DFT-r2SCAN gives AgLa3Zn2 (space group P4/mmm) (remark: metallic, and in good metals electrons carry most of the heat) a Pugh ratio (K/G) of 2.27, a longitudinal wave velocity of 3.45 km/s, a sound velocity vT (shear mode) of 1.82 km/s, a Debye sound velocity vD of 2.03 km/s, a Debye characteristic temperature of 202 K and a minimum lattice contribution to the thermal conductivity of 0.44 W/(m·K).
DFT-r2SCAN predicts that BaLa2S5Zn (space group I4/mcm) has a Pugh ratio (K/G) of 1.80, a longitudinal wave velocity of 4.75 km/s, a sound velocity vT (shear mode) of 2.68 km/s, a Debye sound velocity vD of 2.98 km/s, a Debye characteristic temperature of 307 K and a minimum lattice contribution to the thermal conductivity of 0.67 W/(m·K).
DFT-r2SCAN gives GaLa3Rh (space group C2/m) (remark: metallic, and in good metals electrons carry most of the heat) a Pugh ratio (K/G) of 2.99, a longitudinal wave velocity of 3.06 km/s, a sound velocity vT (shear mode) of 1.47 km/s, a Debye sound velocity vD of 1.65 km/s, a Debye characteristic temperature of 161 K and a minimum lattice contribution to the thermal conductivity of 0.36 W/(m·K).
r²SCAN+rVV10 predicts that C6H12CaO12S2 (space group P-1) has a Pugh ratio (K/G) of 2.70, a longitudinal wave velocity of 4.32 km/s, a sound velocity vT (shear mode) of 2.15 km/s, a Debye sound velocity vD of 2.41 km/s, a Debye characteristic temperature of 330 K and a minimum lattice contribution to the thermal conductivity of 1.0 W/(m·K).
DFT-r2SCAN predicts that CrNbTi (space group Imma) (remark: metallic, and in good metals electrons carry most of the heat) has a Pugh ratio (K/G) of 2.67, a longitudinal wave velocity of 5.22 km/s, a sound velocity vT (shear mode) of 2.61 km/s, a Debye sound velocity vD of 2.93 km/s, a Debye characteristic temperature of 343 K and a minimum lattice contribution to the thermal conductivity of 0.90 W/(m·K).
r²SCAN+rVV10 predicts that HgS (space group I-43m) has a Pugh ratio (K/G) of 6.28, a longitudinal wave velocity of 3.09 km/s, a sound velocity vT (shear mode) of 1.12 km/s, a Debye sound velocity vD of 1.27 km/s, a Debye characteristic temperature of 119 K and a minimum lattice contribution to the thermal conductivity of 0.29 W/(m·K). Experimentally, HgS (cinnabar, P3121) has a longitudinal speed of sound of 2.4 km/s and a transverse speed of sound of 1.27 km/s. Experimentally, HgS (phase not stated) has a Debye temperature of 152 K (calorimetric, extrapolated to 0 K).
DFT-r2SCAN gives monoclinic Li2O3Zr a Pugh ratio (K/G) of 1.87, a longitudinal wave velocity of 6.72 km/s, a sound velocity vT (shear mode) of 3.75 km/s, a Debye sound velocity vD of 4.18 km/s, a Debye characteristic temperature of 575 K and a minimum lattice contribution to the thermal conductivity of 1.7 W/(m·K).
DFT-r2SCAN predicts that LaIr3AuB (space group P6/mmm) (remark: metallic, and in good metals electrons carry most of the heat) has a Pugh ratio (K/G) of 2.70, a longitudinal wave velocity of 4.40 km/s, a sound velocity vT (shear mode) of 2.19 km/s, a Debye sound velocity vD of 2.46 km/s, a Debye characteristic temperature of 288 K and a minimum lattice contribution to the thermal conductivity of 0.75 W/(m·K).
DFT-r2SCAN predicts that CoMn2Zn (space group P4mm) (remark: metallic, and in good metals electrons carry most of the heat) has a Pugh ratio (K/G) of 1.59, a longitudinal wave velocity of 5.19 km/s, a sound velocity vT (shear mode) of 3.04 km/s, a Debye sound velocity vD of 3.37 km/s, a Debye characteristic temperature of 426 K and a minimum lattice contribution to the thermal conductivity of 1.1 W/(m·K).
DFT-r2SCAN gives InMn2Pd8 (space group C2/m) (remark: metallic, and in good metals electrons carry most of the heat) a Pugh ratio (K/G) of 2.85, a longitudinal wave velocity of 4.67 km/s, a sound velocity vT (shear mode) of 2.28 km/s, a Debye sound velocity vD of 2.56 km/s, a Debye characteristic temperature of 307 K and a minimum lattice contribution to the thermal conductivity of 0.83 W/(m·K).
DFT-r2SCAN predicts that RhRu3Y4 (space group Pmmm) (remark: metallic, and in good metals electrons carry most of the heat) has a Pugh ratio (K/G) of 2.37, a longitudinal wave velocity of 4.79 km/s, a sound velocity vT (shear mode) of 2.49 km/s, a Debye sound velocity vD of 2.79 km/s, a Debye characteristic temperature of 308 K and a minimum lattice contribution to the thermal conductivity of 0.75 W/(m·K).
DFT-r2SCAN gives CoFe3 (space group R-3m) (remark: metallic, and in good metals electrons carry most of the heat) a Pugh ratio (K/G) of 1.90, a longitudinal wave velocity of 6.37 km/s, a sound velocity vT (shear mode) of 3.54 km/s, a Debye sound velocity vD of 3.94 km/s, a Debye characteristic temperature of 520 K and a minimum lattice contribution to the thermal conductivity of 1.5 W/(m·K).
DFT-r2SCAN predicts that C2CaMn2 (space group Fddd) (remark: metallic, and in good metals electrons carry most of the heat) has a Pugh ratio (K/G) of 1.83, a longitudinal wave velocity of 6.69 km/s, a sound velocity vT (shear mode) of 3.76 km/s, a Debye sound velocity vD of 4.18 km/s, a Debye characteristic temperature of 542 K and a minimum lattice contribution to the thermal conductivity of 1.5 W/(m·K).
DFT-r2SCAN gives Ba2BiSn3Zn4 (space group P-4m2) (remark: metallic, and in good metals electrons carry most of the heat) a Pugh ratio (K/G) of 1.87, a longitudinal wave velocity of 3.49 km/s, a sound velocity vT (shear mode) of 1.95 km/s, a Debye sound velocity vD of 2.17 km/s, a Debye characteristic temperature of 217 K and a minimum lattice contribution to the thermal conductivity of 0.46 W/(m·K).
DFT-r2SCAN predicts that CrPW (space group Pnma) (remark: metallic, and in good metals electrons carry most of the heat) has a Pugh ratio (K/G) of 2.36, a longitudinal wave velocity of 5.78 km/s, a sound velocity vT (shear mode) of 3.01 km/s, a Debye sound velocity vD of 3.37 km/s, a Debye characteristic temperature of 429 K and a minimum lattice contribution to the thermal conductivity of 1.2 W/(m·K).
r²SCAN+rVV10 predicts that AsP (space group P2/m) (remark: metallic, and in good metals electrons carry most of the heat) has a Pugh ratio (K/G) of 1.44, a longitudinal wave velocity of 3.70 km/s, a sound velocity vT (shear mode) of 2.22 km/s, a Debye sound velocity vD of 2.46 km/s, a Debye characteristic temperature of 261 K and a minimum lattice contribution to the thermal conductivity of 0.58 W/(m·K).
DFT-r2SCAN predicts that Sc3Rh4Si4 (space group Immm) (remark: metallic, and in good metals electrons carry most of the heat) has a Pugh ratio (K/G) of 2.15, a longitudinal wave velocity of 6.58 km/s, a sound velocity vT (shear mode) of 3.52 km/s, a Debye sound velocity vD of 3.93 km/s, a Debye characteristic temperature of 469 K and a minimum lattice contribution to the thermal conductivity of 1.2 W/(m·K).
DFT-r2SCAN gives Mg2CuGe2 (space group C2/m) (remark: metallic, and in good metals electrons carry most of the heat) a Pugh ratio (K/G) of 3.15, a longitudinal wave velocity of 4.67 km/s, a sound velocity vT (shear mode) of 2.21 km/s, a Debye sound velocity vD of 2.48 km/s, a Debye characteristic temperature of 285 K and a minimum lattice contribution to the thermal conductivity of 0.75 W/(m·K).
r²SCAN+rVV10 gives C12H14N4S2 (space group P-1) a Pugh ratio (K/G) of 2.23, a longitudinal wave velocity of 3.63 km/s, a sound velocity vT (shear mode) of 1.93 km/s, a Debye sound velocity vD of 2.15 km/s, a Debye characteristic temperature of 298 K and a minimum lattice contribution to the thermal conductivity of 0.90 W/(m·K).
DFT-r2SCAN predicts that Ti4TaGe3 (space group I4/mcm) (remark: metallic, and in good metals electrons carry most of the heat) has a Pugh ratio (K/G) of 2.02, a longitudinal wave velocity of 5.75 km/s, a sound velocity vT (shear mode) of 3.14 km/s, a Debye sound velocity vD of 3.50 km/s, a Debye characteristic temperature of 412 K and a minimum lattice contribution to the thermal conductivity of 1.0 W/(m·K).
r²SCAN+U predicts that CoMn4O8 (space group R-3m) has a Pugh ratio (K/G) of 1.86, a longitudinal wave velocity of 6.49 km/s, a sound velocity vT (shear mode) of 3.64 km/s, a Debye sound velocity vD of 4.05 km/s, a Debye characteristic temperature of 532 K and a minimum lattice contribution to the thermal conductivity of 1.5 W/(m·K).
DFT-r2SCAN gives Ag2FS (space group Imma) (remark: metallic, and in good metals electrons carry most of the heat) a Pugh ratio (K/G) of 5.68, a longitudinal wave velocity of 3.91 km/s, a sound velocity vT (shear mode) of 1.48 km/s, a Debye sound velocity vD of 1.68 km/s, a Debye characteristic temperature of 197 K and a minimum lattice contribution to the thermal conductivity of 0.59 W/(m·K).
r²SCAN+U gives BaCoF4 (space group Cc) a Pugh ratio (K/G) of 2.34, a longitudinal wave velocity of 4.37 km/s, a sound velocity vT (shear mode) of 2.28 km/s, a Debye sound velocity vD of 2.55 km/s, a Debye characteristic temperature of 308 K and a minimum lattice contribution to the thermal conductivity of 0.82 W/(m·K).
DFT-r2SCAN gives Mg4RhAu2 (space group R-3m) (remark: metallic, and in good metals electrons carry most of the heat) a Pugh ratio (K/G) of 2.34, a longitudinal wave velocity of 4.12 km/s, a sound velocity vT (shear mode) of 2.15 km/s, a Debye sound velocity vD of 2.40 km/s, a Debye characteristic temperature of 272 K and a minimum lattice contribution to the thermal conductivity of 0.68 W/(m·K).